Computed values

At the GGA-PBEsol level, WTeMo2O12 (space group Cm) (-1% biaxial strain in the (001) plane) (remark: doubtful) shows an orientationally averaged effective hole mass (harmonic average) of 1.566 mₑ and an energy difference ΔE with respect to the unstrained lattice of 3.803 meV atom⁻¹.
At the r²SCAN level, GaAlB2As4 (space group Pmm2) shows an electronic DOS in a window of about ±0.2 eV centered on the Fermi energy of 0.285 states/eV per atom.
According to PET-OMat-S (machine-learned potential), hexagonal scandium vanadium aluminum carbide (ScVAlC) (space group P-6m2) (under uniaxial strain of -2% in the [11-20] direction) has a mean atomic volume of 14 Å³ per atom.
At the PBE0 level, monoclinic Hf2Ti2S7Se (space group Cm) shows a theoretical band gap Eg of 1.4 eV.
According to MACE-MPA-0 (machine-learned potential), TlGaPAs (space group Pmm2) (+0.75% biaxial strain in the (001) plane) has a mean atomic volume of 26 Å³ per atom.
At the optB88-vdW level, orthorhombic La3Si2N3O4 (space group Immm) (remark: doubtful: it includes the strain energy of another functional's geometry) shows an E_f of -2.5 eV/atom.
At the DFT-LDA level, tetragonal ScGeSe2I (space group I-4m2) (-0.8% isotropic strain within the (001) plane) shows an energy difference ΔE with respect to the unstrained lattice of 0.794 meV atom⁻¹ and an average in-plane stress (σxx + σyy)/2 (tensile > 0) of -0.561 GPa.
According to HSE06+D3(BJ), tetragonal indium gallium phosphide (In2GaP3) (space group I-4m2) (cell parameters taken from In2GaAs3) has a theoretical direct gap Eg,dir of 0.687 eV.
According to DFT-LDA, an isolated sheet of TiTaS2Te2 has an electronic DOS in a window of about ±0.2 eV centered on the Fermi energy of 0.600 states/eV per atom.
At the EAM (force field) level, hexagonal intermetallic Cu5Pt3 (space group P-6m2) (remark: without LO-TO splitting) shows a highest Γ-point phonon frequency of 290 1/cm.
At the GGA-PBE level, trilayer nickelate La438 (-1% isotropic strain within the (001) plane) shows a degree of spin polarisation around EF of -27.26 %, a highest spin magnetic moment among all atomic sites of 0.509 Bohr magnetons, an energy difference ΔE with respect to the unstrained lattice of 3.187 meV atom⁻¹ and an average in-plane stress (σxx + σyy)/2 (tensile > 0) of -3.507 GPa.
At the PBEsol+SOC level, an isolated sheet of ordered InSe0.5S0.5 (remark: doubtful) shows an electron affinity of 4.5 eV.